Simulation summary

Ge4Mg2Pt4Sr in I-42m, no. 121 by r2SCAN meta-GGA -> imaginary part of the interband dielectric function at 0.5 eV 7.9, imaginary part of the interband dielectric function at 0.75 eV 7.1, imaginary part of the interband dielectric function at 1 eV 13, imaginary part of the interband dielectric function at 1.25 eV 16, imaginary part of the interband dielectric function at 1.5 eV 19, imaginary part of the interband dielectric function at 2 eV 19
KLiMgO2 in C2/m, no. 12 by r2SCAN meta-GGA -> K 3p orbital occupancy per atom 6.0, K 3p-band center vs. VBM (occupied states) -12.49 eV, O 2p orbital occupancy per atom 5.5, O 2p-band center vs. VBM (occupied states) -0.93 eV
Br3RbSr in R-3, no. 148 by r2SCAN+rVV10 shifted to the HSE06 gap -> lowest photon energy with direct absorption coefficient α_dir ≥ 1 μm⁻¹ 5.81 eV, calculated absorption onset relative to the band gap 0.06 eV, lowest photon energy with direct absorption coefficient α_dir ≥ 10 μm⁻¹ 6.56 eV, α_dir(589 nm) 0.00 per μm, limiting efficiency of a 0.5-micrometre-thick solar cell based on the direct absorption spectrum 0.0 %
ordered In0.5Ga0.5Sn2 in Immm, no. 71 by r2SCAN meta-GGA -> volume 26.0 A^3/atom
C20H17NO2 in P1, no. 1 by r2SCAN+rVV10 -> average volume of carbon atoms by Bader partitioning 9.7 Å3, average volume of hydrogen atoms by Bader partitioning 6.6 Å3, average volume of oxygen atoms by Bader partitioning 14.6 Å3, average volume of nitrogen atoms by Bader partitioning 14.6 Å3
InPSr3 in C2/m, no. 12 by HSE06 hybrid DFT -> calculated E_g^SOC 0.00 eV
Ba3O9Pb2Sb in P-1, no. 2 by r2SCAN meta-GGA -> Sb 5s orbital occupancy per atom 0.7, band center ε_5s − E_F of occupied Sb states -9.09 eV, Sb 5p orbital occupancy per atom 1.1, band center ε_5p − E_F of occupied Sb states -5.70 eV, O 2p orbital occupancy per atom 5.1, band center ε_2p − E_F of occupied O states -3.29 eV
Cl8PdZn2 in C2/m, no. 12 by r2SCAN+rVV10 shifted to the HSE06 gap -> real part of the refractive index at 589 nm with the electric field 29° off the a axis 2.95, n (E ∥ b, λ = 589 nm) 3.63, refractive index at 30° from [001] at a wavelength of 589 nm 4.21
CuGa6Ru5 in Immm, no. 71 by r2SCAN meta-GGA -> 400–700 nm absorption cross section per volume of a sphere in water in the small-particle limit 16 μm²/μm³, 700–1350 nm absorption cross section per volume of a sphere in water in the small-particle limit 7.2 μm²/μm³
Mn7C3 in Pnma by r2SCAN meta-GGA -> imaginary part of the interband dielectric function at 3 eV 16, imaginary part of the interband dielectric function at 5 eV 9.0
Br6CeLa in Amm2, no. 38 by r2SCAN+rVV10 -> EFG tensor eigenvalue V_zz for La -6.30 ×10²¹ V/m², η_Q(La) 0.52, La quadrupolar coupling constant C_Q (absolute value) 31.4 MHz, max. NQR freq. (La) 6.53 MHz
Pb2HoAl3O8 in Pn-3m by r2SCAN meta-GGA -> EFG tensor eigenvalue V_zz for Pb -40.1 ×10²¹ V/m², η_Q(Pb) 0.00, EFG tensor eigenvalue V_zz for Al -2.00 ×10²¹ V/m², η_Q(Al) 0.65, Al quadrupolar coupling constant C_Q (absolute value) 7.10 MHz, max. NQR freq. (Al) 1.99 MHz